Simulation summary

With r²SCAN, we obtain for ordered CdS0.5Se0.5 (space group I41/amd, tetragonal) (-1.5% biaxial strain in the (001) plane) a computed band gap Eg of 0.2 eV.
With HSE, we obtain for Gd2S3-type Sc2O3 a computed band gap Eg of 4.0 eV. Experimentally, Sc2O3 (Ia-3) has a band gap of 5.7 eV.
Calculations on GaInAsSb (space group P3m1) with r²SCAN yield a unit-cell parameter a of 4.328 Å, a lattice parameter c of 21.26 Å, a mass per unit volume of 5.508 g/cm³, a mean NN distance of 2.603 Å, a shortest center-to-vertex distance in the As coordination polyhedron of 2.458 Å and a distance from As to its farthest first-shell neighbor of 2.649 Å.
Calculations on TiAgInSn (space group Pmmm, orthorhombic) (on the lattice of ZrAgInSn) with r²SCAN yield a mean NN distance of 3.031 Å and an average distance from the Ti site to its 12 nearest neighbors of 3.099 Å.